Computed values

o-HfO2 (Pbcn), 0% biaxial strain relative to the polar phase's (001) plane, lowest-energy orientation for this phase
functional: HSE06 on r²SCAN+rVV10 geometries
remark: not checked against measurements
highest occupied energy level vs. that of the ferroelectric Pca2_1 film, aligned on the anions: -0.32 eV
conduction band edge relative to that of the polar Pca21 film, with levels aligned at the anions: -0.02 eV

Cu2O(100) with 5.6 bridging OH per nm² (a model of copper's native oxide), reaction O-H* + MoCl5 → O-MoCl4* + HCl at a full inhibitor layer of ethanol (bound by EtOH + OH* → C2H5O* + H2O; 5.6 per nm²), less one molecule per cell,, 1.43 nm² cell
functional: rev-vdW-DF2//r²SCAN+rVV10
remark: not checked against measurements; an unconfirmed saddle
apparent barrier (transition state vs. separated reactants): -0.33 eV
activation energy E_a referenced to the adsorbed state: 0.77 eV
change in transition-state energy on inhibition, inhibited minus uninhibited, most favourable site on each surface: 1.16 eV

neutral Pd atom interacting with a neutral Cs atom in vacuum, lowest electronic state found, head-on collision, vs. center-of-mass energy
functional: scalar-relativistic LDA
remark: not checked against measurements
r_min(E = 1 eV): 1.915 Å
r_min(E = 3 eV): 1.836 Å
r_min(E = 10 eV): 1.674 Å
r_min(E = 30 eV): 1.470 Å
r_min(E = 100 eV): 1.215 Å
r_min(E = 300 eV): 0.980 Å

dissociation of adsorbed CH2OH into HCHO* and H* on Si-terminated NbSi2(10-12)
functional: RPBE//rev-vdW-DF2
barrier height from the adsorbed reactant to the transition state: 0.87 eV

hexagonal gallium nitride, Co_{i} diffusion, path: the lowest for long-range travel within one plane, charge +2
functional: DFT-HSE06
remark: the supercell may bias an open shell's anisotropy; not checked against measurements
lowest eigenvalue of the saddle-point elastic dipole tensor relative to the orientation-averaged ground state (positive for lattice expansion): -0.2 eV
middle principal value of the elastic dipole difference between the transition state and the orientational average of the ground state, positive for expansion: 5.2 eV
ΔP_max, largest principal elastic dipole of the transition state after subtracting the orientation-averaged ground-state dipole (positive for dilatation of the crystal): 11.8 eV

aqueous cleavage of the Si-H bond of Si(SiH3)(NH2)(OH)-H (a cluster model of silicon with nitrogen) by water, pure water, 3 explicit water molecules added, via the associative pathway
functional: ωB97M-V/SMD//B3LYP-D4
remark: this method missed its lab check
Gibbs energy change ΔG for forming the prereaction complex from the separated reactants at 25 °C: 17.3 kJ/mol
first transition-state Gibbs energy referenced to infinitely separated reactants (silicon–oxygen bond formation and 2 hydrogen transfers, 25 °C): 60.8 kJ/mol
G_rel of the intermediate (adduct, 25 °C, separated reactants as reference): -5.2 kJ/mol
G_TS2 − ΣG(isolated reactants) at 25 °C (cleavage of the Si–H bond accompanied by 2 H transfers): 81.4 kJ/mol
relative free energy of the product complex (PC) at 25 °C, with the sum of the isolated reactants set to zero: -90.0 kJ/mol

Si(100)-(2×1), with one H on each dimer atom, etch step H2O2(g) → H2O (near the surface, with no covalent bond to it) + O (on its neighbour Si and the site's own Si), with the surface's Si-Si (the named bond) parted (the first reaction of H2O2 near the Si-Si back bond of (*Si)2SiF2; once the site has reacted with 1 HF), 1.18 nm² cell
functional: transition-state theory on HSE06-D3(BJ)//r²SCAN+rVV10 with a ωB97M-V cluster correction
remark: r2SCAN+rVV10 missed its lab check on barriers; another bond may react more easily
log10 r (r in s⁻¹ per free site) from the gas phase at 1 Torr, 25 °C: -11.4
log10 r (r in s⁻¹ per free site) from the gas phase at 1 Torr, 250 °C: -5.7
log10 r (r in s⁻¹ per free site) from the gas phase at 1 Torr, 600 °C: -2.4
log10 of the first-order rate constant in s⁻¹ for reaction of the adsorbed reactant at 25 °C: -5.5
log10 of the first-order rate constant in s⁻¹ for reaction of the adsorbed reactant at 250 °C: 2.0
log10 of the first-order rate constant in s⁻¹ for reaction of the adsorbed reactant at 600 °C: 6.0

neutral Y atom interacting with a neutral Pt atom in vacuum, lowest electronic state found, relative to the separated-atom limit
functional: scalar-relativistic r²SCAN
remark: not checked against measurements
pair interaction energy at an interatomic distance of 0.8 Å: 650.7 eV
pair interaction energy at an interatomic distance of 0.9 Å: 391.1 eV
pair interaction energy at an interatomic distance of 1 Å: 237.2 eV

gas-phase dissociative electron attachment e⁻ + SnMeF2 → SnF2⁻ + CH3
functional: B2GP-PLYP-D3(BJ)//ωB97X-D3(BJ)
remark: not checked against measurements
thermodynamic threshold energy at 0 K: -0.37 eV

a-Al2O3-coated a-InGa3Zn2O8, O atom (bonded to 1 H at 0.99 Å, 1 Ga at 1.96 Å and 1 Zn at 2.21 Å; bonded to the added H; 4.0 Å into the amorphous InGa3Zn2O8 from the interface) at W on Ga's site with added H (charge +3; spin moment 1 μB; 2.7 Å into the amorphous InGa3Zn2O8 from the interface) in a stack
functional: HSE06 ΔSCF
remark: atoms' shifts narrowly missed their lab check; one small model of the interface; the mean of any spin-split line; includes a wider rearrangement of the stack; a lower structure may be missing
ΔE_B(O 1s) referenced to the average line position inside the a-InGa3Zn2O8 layer without the defect: 1.78 eV

amorphous-phase InGaZnO4 with a clean, unfunctionalized surface, etch step *InF + HF(g) → *InF-F + H (on 1 O) (HF splitting its H-F bond; once the site has reacted with 1 HF), at a site with one In that starts bonded to O at 1.98, O at 2.07, O at 2.15, O at 2.56 and F at 2.09 Å, 1.16 nm² cell
functional: HSE06-D3(BJ)//r²SCAN+rVV10
remark: one patch of a glass that a learned potential made
computed pre-reaction bandgap of the thin slab with surface states: 2.91 eV
energy of the highest occupied state of the initial slab, referenced to vacuum: -7.64 eV
LUMO level of the slab before the etch step (E_vac = 0): -4.73 eV
computed electronic gap of the thin slab model with surface-bound products, counting surface states: 3.03 eV

O(2×2)/Ru(0001) surface with hcp-site O at 1/4 ML coverage, Cl atom (bonded to 3 Ru of the surface) of adsorbed atomic Cl, coverage = 0.99/nm2
functional: r²SCAN+rVV10
Cl(adsorbate)-Ru(surface) bond distance: 2.48 Å
height along the surface normal, measured from the adsorbate-free slab's topmost heavy atom: 0.8 Å

an isolated pair of neutral Mo and Pd atoms, lowest electronic state found, relative to the separate atoms
functional: scalar-relativistic Hartree-Fock
remark: not checked against measurements
pair interaction energy at an interatomic distance of 0.3 Å: 11341.0 eV
pair interaction energy at an interatomic distance of 0.35 Å: 7800.1 eV
pair interaction energy at an interatomic distance of 0.4 Å: 5401.4 eV
pair interaction energy at an interatomic distance of 0.45 Å: 3817.8 eV
pair interaction energy at an interatomic distance of 0.5 Å: 2790.5 eV
pair interaction energy at an interatomic distance of 0.6 Å: 1595.8 eV

gaseous AsOCl3⁻, doublet, anion of: trichlorooxoarsenic
functional: ωB97X-D3(BJ)
r(As-O): 1.615 Å
center-to-ligand d_min(As–Cl): 2.247 Å
maximum centre-to-ligand As–Cl distance: 2.376 Å
minimum Cl-As-Cl angle: 100 deg
largest angle subtended at As by two Cl atoms: 130 deg
chlorine–arsenic–oxygen angle: 108 deg

CF2C(O)CC(CF3)O adsorbed on the Rh(211) surface
functional: rev-vdW-DF2
remark: this method missed its lab check
formation energy (gas-phase reference states: H2O, CH4, HF, H2): 8.41 eV

P substituting for Co at the coincidence interface of Si-terminated CoSi2(111) with Ta-terminated WC-type TaN(0001), one solute atom per 0.86 nm², matched at 7:12 surface cells, rotated by 10.9°, TaN strained by -2.2% and -2.2%
functional: DFT-r2SCAN
remark: not checked against measurements; an idealized interface, with no sites tried inside the TaN; the conductor would break within itself first
energy to move a solute from a substitutional site in bulk CoSi2 to the CoSi2 fracture surface (negative if bound): -1.50 eV

aqueous cleavage of the B-O bond of B(OH)2-OPO(OH)2 (a cluster model of borophosphosilicate glass) by water, pure water, 3 explicit water molecules added, via the associative pathway
functional: DLPNO-CCSD(T)/CBS//B3LYP-D4 plus ωB97M-V/SMD solvation
remark: this method missed its lab check
Gibbs free energy of activation ΔG‡ at 25 °C for the greatest climb from the reactants or any previously reached minimum: 22.6 kJ/mol
log10 of the pseudo-first-order Eyring rate constant per bond in s⁻¹ at 25 °C in pure water: 8.8

bare (100) face of TiN, N atom (bonded to N and 5 Ti of the surface) of adsorbed atomic N, coverage = 0.86/nm2
functional: r²SCAN ΔSCF on r²SCAN+rVV10 geometries
remark: its lab check passed, but had no case like this; a bond of the surface opens
nitrogen 1s electron binding energy below the Fermi level after calibration against a single experimental peak: 398.35 eV
XPS chemical shift of N 1s from the substrate component: 1.13 eV
initial-state component of the N 1s binding energy shift with respect to the substrate line: 1.08 eV
final-state relaxation term in BE(N 1s) − BE(substrate N 1s): 0.05 eV

an interstitial H2 molecule in amorphous In-Ga-Zn oxide (In:Ga:Zn = 1:1:4)
functional: HISS
remark: a learned potential made the glass; not checked against measurements
standard deviation across sites adjoining voids of the lowest barrier height ΔE‡ for one-step conversion of H2 to M–H plus hydroxyl (net charge 0): 0.23 eV
standard deviation of the lowest single-hop H2 migration barrier over void-adjacent sites in charge state 0: 0.27 eV

freestanding ZrO2 membrane with (100) faces and 6 cation layers, derived from the monoclinic P21/c polymorph, HCl coverage of 2 per 28 Å² on each side
functional: r²SCAN+rVV10
remark: not checked against measurements
mean nearest-neighbor cation–anion distance in cation layer 1 from the surface (two-face average): 2.230 Å
mean nearest-neighbor cation–anion distance in cation layer 2 from the surface (two-face average): 2.145 Å
mean nearest-neighbor cation–anion distance in cation layer 3 from the surface (two-face average): 2.144 Å

the reaction RuO4* → RuO3* + O* on Al-terminated RuAl(100) precovered with 6.5 CH3 per nm², 1.07 nm² cell
functional: RPBE//rev-vdW-DF2
remark: the surface itself rearranges; the layer rearranges into a higher form than its reference, and a lower one may exist; the barrier may be too high, as the path starts above the reactants' lowest state; the saddle has no imaginary mode on a rigid slab
barrier height from the adsorbed reactant to the transition state: 0.95 eV

wet-etch step in which HF in water breaks the Ga-P bond of the GaP cluster model Ga(OH)2(H2O)-PH2, 3 additional explicit waters, etchant concentration 1 mol/L, via initial coordination of the entering group to the metal
functional: B3LYP-D4/C-PCM
remark: this method missed its lab check; the metal has fewer neighbors than in many solids, so may react far more easily than its film; the metal may hold too few waters; ωB97M-V's barriers on metals are below measured ones
Gibbs energy change at 25 °C on going from the structure at the foot of the ωB97M-V barrier to the one at its top: 66.4 kJ/mol

a-SiO2 with a surface OH coverage of 4.1 per nm², reaction O-H* + Ru(tmm)(CO)3 → O-Ru(CO)3(tmm·H)* (Ru(tmm)(CO)3 = tricarbonyl(trimethylenemethane)ruthenium) at a full inhibitor layer of 1,2,4-triazole (bound by triazole + OH* → C2H2N3* + H2O; 3.4 per nm²), less one molecule per cell,, cell footprint 1.45 nm²
functional: r²SCAN+rVV10
remark: not checked against measurements; one patch of a glass that a learned potential made; the slab has a lower form
apparent barrier (transition state vs. separated reactants): 0.88 eV
activation energy E_a referenced to the adsorbed state: 1.54 eV
change in transition-state energy on inhibition, inhibited minus uninhibited, most favourable site on each surface: 0.71 eV
energy of the adsorbed products relative to the separated reactants: -0.37 eV

gas-phase dissociation ZnH(NMe2)⁺ → ZnH + NMe2⁺
functional: ωB97M-V//ωB97X-D3(BJ)
remark: not checked against measurements; unsure, as CCSD(T) disagrees; a ground state's spin is unsure; the ion is taken intact, though it has a lower isomer
ΔE of dissociation at 0 K: 4.22 eV

aqueous [Co(C3H4N2)(H2O)5]²⁺, octahedral, quartet, ligand bound by 1 ring N, protonated at ring N; ligand, in any protonation state: pyrazole
functional: B3LYP-D4/C-PCM with no outer waters
cobalt–ring nitrogen bond length: 2.073 Å
shortest Co–OH2 bond length: 2.123 Å
greatest cobalt–oxygen bond length to an aqua ligand: 2.161 Å

amorphous indium-gallium oxide (1:1 In:Ga), O atom (bonded to 1 In and 2 Ga; 3.47 Å from the defect) at interstitial H (charge +1; as a hydroxyl; nearest metals In at 2.7 Å, Ga at 2.7 Å, In at 2.7 Å, Ga at 2.8 Å and In at 2.9 Å)
functional: LAK on r²SCAN geometries
remark: such values missed their lab check; a learned potential made the glass; includes a lasting rearrangement of the glass
NQCC C_Q for ¹⁷O: 5.00 MHz

Ta site occupied by Al in a stack of amorphous HfO2 between two TaN(001) contacts with an extra 4.8 O per nm², electrode termination layer at interface 1, bonded to 5 N and 1 O atoms, sheet density 8.0×10¹³/cm²
functional: LAK
remark: one site in one model; only its sign was checked against measurements
shift in electron barrier height (positive if the EWF increases): 0.01 eV

Cu(acac)2 adsorbed on α-Al2O3(0001), hydroxylated to 15.3 bridging OH per nm², adsorbed without dissociation, 0.73/nm²
functional: r²SCAN+rVV10
surface preparation energy (distortion to the adsorption geometry): 0.14 eV
molecular deformation energy on adsorption: 0.18 eV
interaction energy of the strained adsorbate and surface in the distortion/interaction analysis: -2.24 eV
E_ads,nl (nonlocal dispersion part of the adsorption energy): -0.88 eV

aluminum in place of an copper atom in amorphous Cu50Zr50, averaged over sites
functional: PBEsol on r²SCAN geometries
remark: the same calculation in r2SCAN missed its lab check; a learned potential made the glass; some hops end in hardly any well; only 1 site gave a value; sites were chosen for an easy hop of the host's atom
excess activation energy of vacancy-mediated hopping over Cu's own (hop barrier difference less vacancy binding): -0.45 eV

dissociation of adsorbed SiFI into SiI* and F* on Si-terminated TaSi2(10-12)
functional: RPBE//rev-vdW-DF2
remark: the surface itself rearranges
barrier height from the adsorbed reactant to the transition state: 0.35 eV

perovskite phase of CaZrO3, monodomain (110) epilayer at 0 K, +2% equibiaxial strain, Pnma, pseudocubic a ≤ b, fixed-strain boundary conditions
functional: DFT (LDA)
remark: not checked against measurements
minimum principal static relative permittivity: 28.2
principal static dielectric constant ε_2 (ε_1 ≤ ε_2 ≤ ε_3): 29.5
largest principal static dielectric constant: 85.1

MeC(NMe)2* + CH3OH* → MeC(NMe)(NHMe)* + CH3O* on Ir(111), HMe-amd: N,N'-dimethylacetamidine, Me-amd: N,N'-dimethylacetamidinate
functional: RPBE//rev-vdW-DF2
remark: the top lies below the separated reactants or products
activation barrier from reactants adsorbed at infinite separation: 0.63 eV